Q: What does HSE06 give for a water interstitial (H2O or 2 OH) in amorphous In-Ga-Zn oxide of atomic ratio In:Ga:Zn = 2:1:2 (mean over sites beside voids) (remark: a learned potential made the glass; not checked against measurements, and a related check on crystals missed)?
A: The E(2 OH) − E(intact molecule) is -0.27 eV.

Task: estimate the DD-PBE0 result for a water interstitial (H2O or 2 OH) in amorphous In-Ga-Zn oxide of atomic ratio In:Ga:Zn = 1:1:4 (mean over sites beside voids) (remark: a learned potential made the glass; not checked against measurements, and a related check on crystals missed).
Answer: E(2 OH) − E(intact molecule) -0.61 eV